First-principles data

formula  case  theory  net atoms-in-molecules (AIM) charge of the adsorbate [e]  adsorbate-induced work function change [eV]  highest harmonic vibrational frequency of the adsorbate [cm⁻¹]
NH2NH adsorbed on Mo(321) precovered with 3.6 N(CH3)2 per nm²  1.11 nm² cell  rev-vdW-DF2  -0.52  -0.30  3323
NH₂NH adsorbed on the (101̄5) surface of Ru precovered with 2.4 Me-amd per nm²  1.69 nm² cell, Me-amd: N,N'-dimethylacetamidinate  rev-vdW-DF2  -0.35  -0.19  3335